Calculated properties

chlorine-passivated Si(100)-2×1 surface with one chlorine atom on each dimer atom, etch step (*Si)2(*SiCl)Si• + NF3(g) → (*Si)2(*SiCl)SiF + NF2(g) (the dangling bond taking F from NF3), supercell cross-section 1.18 nm²; r2SCAN+rVV10; change in outward dipole moment per cell from the initial surface to the transition state: 0.09 e Å; Hirshfeld charge at the saddle point on the Si atom taking part in the reaction: 0.06 e; Hirshfeld charge at the saddle point on the N atom taking part in the reaction: 0.21 e; Hirshfeld charge at the saddle point on the F atom taking part in the reaction: -0.13 e; outward surface dipole change per cell from before to after the step, with any gas-phase product removed: -0.07 e Å